First-principles data

Within DFT (PBE), Ga3PAs2 (space group Cm) is found to have an energy per atom referenced to the Imm2 atomic arrangement of 2.056 meV/atom.
Within revPBE+D3(BJ), ZnCd$_2$Te$_3$ (space group No. 8) (Cm order) (remark: doubtful: it includes the strain energy of another functional's geometry) is found to have an energy per atom referenced to the Imm2 atomic arrangement of 4.933 meV/atom.